* stannite Cu₂ZnSnS₄, Se replacing Sn, substituted fraction x = 1/4: GGA-PBEsol substitution energy 2.44 eV
* Mn₂CoGe (F4̄3m, #216), Mg replacing Ge, substituted fraction x = 1/8: SevenNet-0 (machine-learned potential) substitution energy 1.54 eV